We ran DFT-r2SCAN on monoclinic ordered PbSe0.8Te0.2 (C2/m) and found that its softest optical mode frequency at q = 0 (negative if unstable) is 17.28 cm⁻¹.

We ran DFT-PBEsol on tetragonal MnNi4 (I4/m) and found that its E_f is -0.02 eV per atom.

When monoclinic Rb3BAs2 (C2/c) (4.5 GPa) is calculated with DFT-r2SCAN, the softest optical mode frequency at q = 0 (negative if unstable) is 44.85 cm⁻¹.

We ran DFT-r2SCAN on tetragonal Ga2At3 (I4_1/amd) (remark: doubtful: the k-mesh, or the interpolation on it, may be too coarse) and found that its DOS within ~0.2 eV of EF is 0.138 states/eV per atom.

We ran PET-MAD-S 1.6 (machine-learned potential) on HfGeP (P4/nmm) (remark: without LO-TO splitting) and found that its highest phonon wavenumber at q = 0 (without LO–TO splitting) is 273 cm⁻¹.

When trigonal BaGe2 (P-3m1) is calculated with DFT-HSE06, the DOS within ~0.2 eV of EF is 0.075 states/eV per atom.

We ran DFT-r2SCAN on Ti3AlC (Pm-3m) (+2.4% biaxial strain in the (001) plane) and found that its DOS within ~0.2 eV of EF is 0.640 states/eV per atom, its energy relative to the unstrained structure is 18.65 meV per atom and its mean biaxial stress (tension positive) is 8.026 GPa.

We ran HISS on tetragonal PdAuSn (I4mm) and found that its softest optical mode frequency at q = 0 (negative if unstable) is 89.80 cm⁻¹.

When Ca2PdAu (Fm-3m) (-0.5% biaxial strain in the (110) plane) is calculated with MS2, the DOS within ~0.2 eV of EF is 0.449 states/eV per atom, the mean Fermi speed is 7.128 10⁵ m/s, the energy relative to the unstrained structure is 0.342 meV per atom and the mean biaxial stress (tension positive) is -0.474 GPa.

We ran DFT-r2SCAN on Ca4AsTe2Cl (I4/mmm) and found that its softest optical mode frequency at q = 0 (negative if unstable) is 45.61 cm⁻¹.

When InCdF2Cl (P4mm) is calculated with DFT (LDA), the atomic volume is 20.5 Å³ per atom.

When trigonal Pt3S2Se4 (P-3m1) is calculated with optB88-vdW, the atomic volume is 20.6 Å³ per atom.

When cubic Tl2SBr6 (Fm-3m) is calculated with PET-OMAD-S (machine-learned potential), the Poisson's ratio (Hill) is 0.302, the longitudinal sound speed in the polycrystalline material is 2.348 km s⁻¹, the S-wave velocity of the polycrystalline material is 1.251 km s⁻¹ and the Debye characteristic temperature from elastic data is 136.7 K.

We ran PET-OMAD-S (machine-learned potential) on tetragonal TaAsO5 (P4/nmm) (-3.6% [110] uniaxial strain) and found that its atomic volume is 12.8 Å³ per atom.

We ran DFT-PBEsol on orthorhombic In3Ga2AlAs6 (C222) and found that its E_f is -0.26 eV per atom.

When triclinic In2Al3GaP6 (P1) is calculated with PET-OMAD-S (machine-learned potential), the Voigt–Reuss–Hill shear modulus is 36.83 GPa, the polycrystalline Young's modulus (Hill) is 95.05 GPa, the highest zone-center phonon frequency of the computed cell is 433.5 cm⁻¹, the E_mix (ref. InAl2P3 and InGa2P3, both Cc) is 0.751 meV per atom, the Poisson's ratio (Hill) is 0.290 and the theoretical Vickers hardness (Hv, empirical model) is 5.561 GPa.

When tetragonal ZrZnGa2 (P4/mmm) is calculated with BEEF-vdW, the softest optical mode frequency at q = 0 (negative if unstable) is 118.7 cm⁻¹.

We ran AM05 on Ba2SrRuSe6 (R-3) and found that its net magnetic moment μ is 0.21 Bohr magnetons per atom.

When Zr4SiC2P (P-6m2) is calculated with DFT-r2SCAN, the E_f is -1.07 eV per atom.

When orthorhombic Ag2HgSiS2Se2 (Fmm2) is calculated with DFT-PBEsol, the E_f is -0.29 eV per atom.

When Nb3Ru4Ir (I4/mmm) is calculated with optB88-vdW, the E_f is -0.16 eV per atom.

When hexagonal BaHOBr (P6_3mc) is calculated with SG4, the atomic volume is 23.0 Å³ per atom.

When rhombohedral ordered Hg0.6Mg0.4Se (R3m) is calculated with optPBE-vdW (remark: without LO-TO splitting), the highest phonon wavenumber at q = 0 (without LO–TO splitting) is 290 cm⁻¹.

We ran MS-PBEl on trigonal ordered Cd0.25Hg0.5Zn0.25S (P3m1) and found that its electron effective mass m* is 0.07 m0.